Simulation summary

Within r2SCAN+D3(BJ), trigonal ordered GaTe0.5Se0.5 (No. 164) (P-3m1 order with 17% unlike pairs) is found to have a formation energy per atom of -0.5 eV per atom.

Within PBEsol, tetragonal MnCoPd2Cu8 (No. 107) is found to have a formation energy per atom of 0.0 eV per atom.

NiAs-type barium oxide (No. 194) (-2.4% biaxial strain in the (11-20) plane) was studied in LDA, where its median optical transition energy equals 7.232 eV, its strain-induced change in total energy equals 9.964 meV/atom and its mean biaxial stress (tension positive) equals -3.365 GPa.

cubic Cs2RbIrO6 (No. 225) was studied in MACE-MPA-0 (machine-learned potential), where its polycrystalline longitudinal sound velocity equals 2.667 km s⁻¹, its transverse sound velocity vt of the polycrystalline aggregate equals 1.247 km s⁻¹ and its θD from the mean sound velocity equals 152.5 K.

hexagonal Hf3IrPdIn3 (No. 174) (-1% biaxial strain in the (11-20) plane) was studied in r²SCAN (remark: doubtful), where its strain-induced change in total energy equals 2.434 meV/atom.

hexagonal In2CN2O2 (No. 194) was studied in GW (G0W0 from HSE06), where its computed minimum vertical band gap equals 4.010 eV.

V4Mn5O12 (C2/c) was studied in r²SCAN, where its net magnetic moment μ equals 1.5 μ_B/atom.

tetragonal NaBaAgHfS4 (No. 112) was studied in LAK, where its median optical transition energy equals 6.341 eV.

tetragonal Ga2Se2Te (No. 109) was studied in r²SCAN, where its mh* (harmonic average over directions) equals 0.483 m₀.

CoAgInBi (Pmn21) (-2.25% uniaxial strain along [100], other dimensions held) was studied in TM, where its computed bandgap equals 0.0 eV.

Within PET-MAD-S 1.6+D3(BJ) (machine-learned potential), monoclinic C2H8FN4O4P (No. 9) (at 4.5 GPa) (remark: without LO-TO splitting) is found to have a top zone-centre optical mode of 3658 cm⁻¹.

monoclinic Cs2SrSnGeTe4 (No. 8) was studied in SevenNet-0 (machine-learned potential), where its formation energy per atom equals -0.9 eV per atom.